Crystal	Symmetry	System	Functional	Remark	Result
amorphous SiO2 with 4.1 OH per nm²	-	reaction [C2H3O2]* + Hf(OiPr)4 → OiPr* + [C2H3O2]Hf(OiPr)3 (Hf(OiPr)4 = tetraisopropoxohafnium) at a full inhibitor layer of acetic acid (bound by AcOH + OH* → C2H3O2* + H2O; 3.4 per nm²), 1.45 nm² cell	r2SCAN+rVV10	not checked against measurements; an unconfirmed saddle; one patch of a glass that a learned potential made; the slab has a lower form	ETS − E(separated reactants) -0.89 eV; activation energy from the adsorbed state 0.77 eV
amorphous Al2O3 with 7.2 OH per nm²	-	reaction O-H* + Ru(tmm)(CO)3 → O-Ru(CO)3(tmm·H)* (Ru(tmm)(CO)3 = tricarbonyl(trimethylenemethane)ruthenium) at a full inhibitor layer of aniline (bound by aniline + OH* → C6H6N* + H2O; 4.5 per nm²), less one molecule per cell,, 1.11 nm² cell, gas at 10 Pa	transition-state theory on rev-vdW-DF2//r2SCAN+rVV10	not checked against measurements; a surface atom is drawn up, over an unknown barrier; from a constrained structure, not a true saddle; one patch of a glass that a learned potential made; the final products' energy is unknown; the slab has a lower form; with estimated vibrations	base-10 logarithm of the per-site net rate in s⁻¹ at 150 °C, assuming no competing reactions -40.3; base-10 logarithm of the per-site net rate in s⁻¹ at 250 °C, assuming no competing reactions -32.9; base-10 logarithm of the per-site net rate in s⁻¹ at 350 °C, assuming no competing reactions -27.9
monoclinic HfO2	P21/c	Fe on Hf's site, net spin 4 μB at charge 0 and 5 μB at charge -1	r2SCAN	the spin is unsure; such values missed their lab check	effective phonon frequency ħΩ for charge state 0 in the 0/-1 configuration coordinate diagram 31 meV; relaxation energy in charge state -1, from the equilibrium geometry of charge state 0 1.11 eV; S (q = -1, from the q = 0 geometry) 31; effective phonon frequency ħΩ for charge state -1 in the 0/-1 configuration coordinate diagram 31 meV; PL FWHM (0 K, electron capture, initial charge 0) 0.56 eV
gas-phase Pt(C2H4)(CO)3 fragmentation yielding Pt(C2H4)(CO)2 and CO	-	-	ωB97M-V//ωB97X-D3(BJ)	not checked against measurements	BDE at 0 K 0.13 eV
amorphous InGaZnO4 (a-InGaZnO4)	-	O atom (neighbours Zn at 1.89 Å (which has 4 O), Ga at 1.97 Å (4 O), In at 2.37 Å (6 O), In at 2.37 Å (6 O); 1.89 Å from the defect) at an O vacancy (charge 0; the missing O was bonded to 1 In and 2 Ga; nearest metals Ga at 1.6 Å, Ga at 1.8 Å, In at 2.3 Å, Zn at 2.9 Å and Zn at 3.0 Å)	r2SCAN with a full core hole	such values missed their lab check; a learned potential made the glass	ΔE_onset (O K-edge XAS, relative to the same atom without the defect) -0.45 eV; shift in the center of gravity of the O K-edge absorption relative to the same atom without the defect -0.17 eV
fluorinated wurtzite ZnO(0001) (5.6 bridging F/nm²) after substitution of 2.8 O/nm² by 2 F each	-	in-plane supercell area: 1.08 nm2	rev-vdW-DF2//r2SCAN+rVV10	a rebuilt layer, which a real surface needn't reach; the polar slab has an unscreened field	change in vacuum level on surface modification, aligned to the potential in the slab interior 0.47 eV
Cu(111) with no preadsorbed species	-	band of the C-H stretch of CH bonded to two C and Cu (one mode per cell) at the reacting site after the step aniline → NHPh* + H* (aniline dissociates at a bond to H), slab model with a cell area of 0.9 nm²	PBEsol	not checked against measurements; the product may have lower forms	infrared band strength per cell for out-of-plane polarisation 0.4 km/mol
TaTiN2	I41/amd	Al_{i} diffusion, alloy with ordered site occupancies	r2SCAN	not checked against measurements	diffusion barrier along [100] 0.96 eV; Em (3D) 1.11 eV; formation energy of the highest transition state for Al migration, referenced to bulk Al 8.58 eV
orthorhombic Sb2Se3	Pnma	Ga dopant on a Sb site, Wyckoff 4c, CN = 5 (Se), d_avg = 2.84 Å	r2SCAN+rVV10 with HSE06 band edges	a further charge may be stable; a charge may not be stable; a lower state may be missing	lowest stable defect charge state -2 e
MeCHO adsorbed on bare Ru(0001)	-	non-dissociative adsorption, θ = 0.99 nm⁻²	vdW-DF2	the same calculation in r2SCAN+rVV10 missed its lab check; at best metastable, as a reacted form is lower in r2SCAN+rVV10	energy of adsorption, negative when adsorption is favorable -0.41 eV
gaseous SiFCl	-	name: chlorofluorosilylene	binary-encounter-Bethe (BEB) theory on Hartree-Fock orbitals with an ωB97M-V threshold	not checked against measurements	total electron-impact ionization cross section at 12 eV 0.225 Å²; total electron-impact ionization cross section at 15 eV 0.944 Å²; total electron-impact ionization cross section at 20 eV 2.41 Å²; total electron-impact ionization cross section at 30 eV 4.60 Å²; total electron-impact ionization cross section at 50 eV 6.39 Å²; total electron-impact ionization cross section at 70 eV 6.78 Å²
polar orthorhombic ZrO2 (space group 29) with cation-site Sr at 3.12% and compensating O vacancies on 1.56% of the O sublattice	-	ε = +3% (biaxial), (111) film, Zr31SrO63 SQS supercell, uniform P reversal, oxygen moving across the cation planes via a Pbcm structure	r2SCAN+rVV10	-	volume per cation at the transition state 34.80 Å^3; calculated bandgap energy (at the transition state) 3.82 eV
Re + Re system (two neutral atoms in free space)	-	spin-polarized (unrestricted), lowest state found	scalar-relativistic r2SCAN	-	spin-squared expectation value ⟨S²⟩ at 0.45 Å 2.01; spin-squared expectation value ⟨S²⟩ at 0.5 Å 0.00; spin-squared expectation value ⟨S²⟩ at 0.6 Å 2.03; spin-squared expectation value ⟨S²⟩ at 0.7 Å 6.00; spin-squared expectation value ⟨S²⟩ at 0.8 Å 6.00; spin-squared expectation value ⟨S²⟩ at 0.9 Å 2.56
gaseous CuF2	-	name: copper difluoride	CCSD(T)//ωB97X-D3(BJ)	not checked against measurements; a ground state's spin is unsure	adiabatic ionization potential 13.41 eV
single gas-phase pair of neutral Hf and Pb atoms	-	lowest state found, referenced to the free atoms	scalar-relativistic r2SCAN	not checked against measurements; lacks spin-orbit coupling, which matters here	pair potential V(r) at r = 1.2 Å 141.6 eV; pair potential V(r) at r = 1.3 Å 94.11 eV; pair potential V(r) at r = 1.4 Å 62.65 eV; pair potential V(r) at r = 1.5 Å 41.70 eV; pair potential V(r) at r = 1.6 Å 27.53 eV; pair potential V(r) at r = 1.8 Å 11.23 eV
SiF2I adsorbed on Ni/Si-terminated NiSi(010) (axes b < a < c)	-	-	optB88-vdW//rev-vdW-DF2	the same calculation in rev-vdW-DF2 missed its lab check	formation energy relative to HF(g), SiH4(g), HI(g) and H2(g) -4.41 eV
vacuum-separated Hf0.5Zr0.5O2 (-111) slab containing 3 cation layers and constructed from the monoclinic structure (space group P21/c)	-	Hf and Zr on alternating planes, each surface covered with 4 H2O per 44 Å² cell	PBEsol on r2SCAN+rVV10 geometries	not checked against measurements	E_rel w.r.t. monoclinic P21/c bulk and H2O(g) at 0 K -234.3 meV per cation
the gas-phase reaction ZnMe(NHtBu) → ZnMe(NH2) + Me2C=CH2	-	-	transition-state theory on PBE0-D3(BJ)	not checked against measurements	log10 of the HPL rate constant k∞ in s⁻¹ at 200 °C -15.6; log10 of the HPL rate constant k∞ in s⁻¹ at 300 °C -10.6; log10 of the HPL rate constant k∞ in s⁻¹ at 400 °C -7.0
interstitial H near the monoclinic HfO2(001)/amorphous SiO2 interface	-	1.6 Å into the amorphous SiO2 from interface 1, bonded to 1 O at charge +1, bonded to 1 Si at charge -1, Fermi level at the VBM of monoclinic HfO2, against H2 molecules	HISS	one site in one model; includes a wider rearrangement of the stack; not checked against measurements	defect formation energy in charge state -1 5.14 eV
aqueous [In(NH2OH)2(H2O)4]³⁺	-	octahedral, singlet, ligand bound by 2 O on N, protonated at amine N ×2; ligand, in any protonation state: hydroxylamine	ωB97M-V/SMD//B3LYP-D4 with no outer waters	-	lowest Wiberg bond order from In to the ligand's O on N 0.41; highest Wiberg bond order from In to the ligand's O on N 0.45; In–Ow Wiberg bond index (min) 0.28; WBI_max(In–OH₂) 0.32
sandwich of non-crystalline SiO2 between tungsten (110) slabs enriched in oxygen by 1.8 atoms per nm²	-	model's 5 O atoms bonded to three W and one Si in the amorphous SiO2 in a stack	PBEsol on r2SCAN geometries	atoms' shifts narrowly missed their lab check; one small model of the interface; the stack has a lower, rebuilt form; the shift's zero is unsure by a few tenths of an eV	mean initial-state ΔEB(O 1s) relative to the mean EB at 3–5.5 Å from the metal in amorphous SiO2 1.14 eV; lowest initial-state O 1s chemical shift referenced to the mean peak position in amorphous SiO2 between 3 and 5.5 Å from the metal 1.01 eV; maximum initial-state O 1s binding energy minus the mean value in the amorphous SiO2 layer 3–5.5 Å from the metal 1.36 eV
OH-terminated anatase TiO2(001) with 4.7 terminal OH groups per nm²	-	reaction O-Ti(OiPr)3* + O3 → O-Ti(OiPr)2(OCMe2-OOOH)* (oxidant's insertion; following O-H* + Ti(OiPr)4 → O-Ti(OiPr)3* + iPrOH; the grafted Ti is bonded to one O and one OH of the surface), 1.28 nm² simulation cell	transition-state theory on RPBE//r2SCAN+rVV10	not checked against measurements; one determinant describes ozone poorly	decadic logarithm of the rate per available site in 1/s, from the gas phase over the barrier, at 1 Torr and 100 °C 0.0; decadic logarithm of the rate per available site in 1/s, from the gas phase over the barrier, at 1 Torr and 200 °C 0.4; decadic logarithm of the rate per available site in 1/s, from the gas phase over the barrier, at 1 Torr and 300 °C 0.7; decadic logarithm of the rate per available site in 1/s, from the gas phase over the barrier, at 1 Torr and 400 °C 1.0
Al(C2H5)2(dmap) adsorbed on Al/Ni-terminated NiAl(110)	-	dmap: 1-dimethylamino-2-propoxide	r2SCAN+rVV10//rev-vdW-DF2	the same calculation in rev-vdW-DF2 missed its lab check on binding energies	harmonic ΔG_ads at 200 °C, 10 Pa -0.36 eV; harmonic ΔG_ads at 300 °C, 10 Pa -0.05 eV; harmonic ΔG_ads at 400 °C, 10 Pa 0.25 eV
gas-phase reaction Al(OiPr)3 → AlH(OiPr)2 + Me2CO	-	-	r2SCAN-D4//PBE0-D3(BJ)	not checked against measurements	reaction enthalpy at 298 K 179.0 kJ/mol
3-layer stack of BN in Ab Bc Ca stacking	-	bottom-up stacking notation, uppercase anions, clamped-ion calculation in an external out-of-plane field D/ε0 (up is positive)	HSE06 on r2SCAN+rVV10 geometries	not checked against measurements	clamped-ion out-of-plane polarizability per unit area over ε_0 (derivative of the potential step with respect to the field) 6.05 angstrom
amorphous Si3N4 with 4.3 NH2 and 4.3 NH per nm²	-	reaction Mo(PhEt)2 → Mo(PhEt)* + PhEt (Mo(PhEt)2 = bis(ethylbenzene)molybdenum) at a full inhibitor layer of acetic acid (bound by AcOH + NH2* → C2H3O2* + NH3; 4.3 per nm²), less one molecule per cell,, 1.16 nm² cell, gas at 10 Pa	transition-state theory on rev-vdW-DF2//r2SCAN+rVV10	not checked against measurements; from a constrained structure, not a true saddle; its edge-sharing tetrahedra may be unusually reactive; one patch of a glass that a learned potential made; other bonds change too; the slab has a lower form; the true top may be higher; with estimated vibrations	base-10 logarithm of the per-site net rate in s⁻¹ at 150 °C, assuming no competing reactions -17.5; base-10 logarithm of the per-site net rate in s⁻¹ at 250 °C, assuming no competing reactions -14.8; base-10 logarithm of the per-site net rate in s⁻¹ at 350 °C, assuming no competing reactions -13.0
first transition state in the aqueous oxidation of the Si-H bond of Si(AsH2)(SiH3)(OH)-H (a cluster model of silicon with arsenic) by HO2⁻	-	3 further explicit waters, etchant at 1 mol/L, multistep oxidation; at this point: Si-O forms	ωB97M-V/SMD//B3LYP-D4	-	Wiberg bond index (WBI) for the Si-H bond to the departing group 0.84; IAO net charge q(Si) of the central atom 0.82 e; leaving-hydrogen IAO charge -0.23 e; forming-bond Si–O Wiberg index 0.18
W (110), bare	-	reaction C7H5O* + H2 → benzaldehyde + H* at a full inhibitor layer of benzaldehyde (bound by benzaldehyde → C7H5O* + ½ H2; 2.0 per nm²), 1.48 nm² periodic slab model	r2SCAN+rVV10	this method missed its lab check on layers' densities and losses; a lower path may exist	activation energy from the adsorbed state 0.58 eV; ETS − E(separated reactants) 0.46 eV; greatest barrier out of a local minimum on the reaction path 0.94 eV
wurtzite polymorph of Zn0.67Mg0.33O with S substituting for 2.08 of every 100 anions	-	stress-free, Zn32Mg16O47S SQS supercell, one configuration, monodomain	r2SCAN+rVV10	not checked against measurements	stiffness coefficient C11 205 GPa; stiffness coefficient C12 121 GPa; stiffness coefficient C13 108 GPa; stiffness coefficient C33 193 GPa; stiffness coefficient C44 42 GPa
interstitial H in amorphous In-Ga-Zn oxide (In:Ga:Zn = 1:4:1)	-	charge +1, as a hydroxyl whose O is bonded to Zn at 2.01 Å, In at 2.27 Å, In at 2.62 Å, with the next O 2.46 Å from H	r2SCAN	a learned potential made the glass; this method's wavenumbers just missed their lab check	ω(O-H), harmonic stretch 3693 cm-1; R_O-H 0.970 angstrom; Bader charge on H 0.57 e
Ga on Al's site near the interface of amorphous Al2O3 on amorphous InGaZnO4	-	5.1 Å into the amorphous Al2O3 from interface 1, at a site bonded to 5 O	TASK	one site in one model; shallow levels aren't counted	equilibrium charge state over the entire bandgap of amorphous InGaZnO4 0.00 e
polar orthorhombic HfO2 (space group 29) with cation-site Mn at 3.12% and compensating O vacancies on 1.56% of the O sublattice	-	σ = 0, single SQS configuration, Hf31MnO63	r2SCAN+rVV10	-	cell volume per cation 33.13 Å^3; avg. polar displacement of anions vs. ideal fluorite lattice sites 0.277 angstrom; net spin moment per supercell from a spin-parallel start 5 μB